Simulation summary

Within rev-vdW-DF2, the band of the antisymmetric Si-Cl stretch of Cl bonded to Si (one mode per cell) at the reacting site after the step SiH2Cl2(g) → SiHCl2* + H* (at neighbouring atoms of two dimers in one row (bare Ge and bare Ge)) on pristine Si(001)(2×1) (lateral cell size 2.4 nm²) (remark: the product may have lower forms) is found to have an avg. bond length (stretching bonds) of 2.068 Å.